Computed values

1. FeSi2 [Cmce], (101) surface, no spin: r²SCAN surface formation energy 1.95 J/m2
2. (01-11) HfTiN surface [P3m1]: r²SCAN surface formation energy 1.73 J/m2